compound & case & theory & remark & result \\
\hline
gaseous HfCl3(NEt2) & name: trichloro(diethylamido)hafnium & ωB97M-V//ωB97X-D3(BJ) & - & N 2p share of the orbital emptied by vertical ionization 63 %; C 2p share of the orbital emptied by vertical ionization 10 %; H 1s share of the orbital emptied by vertical ionization 9 %; Hf 5d share of the orbital emptied by vertical ionization 9 %; Cl 3p share of the orbital emptied by vertical ionization 6 %; root-mean-square radius of the orbital emptied by vertical ionization 1.7 Å \\
addition reaction MoOF$_{4}$ + NH$_{3}$ → Mo(NH$_{2}$)(OH)F$_{4}$ in the gas phase & - & r²SCAN-D4//ωB97X-D3(BJ) & not checked against measurements & reaction enthalpy at 298 K 40.9 kJ/mol \\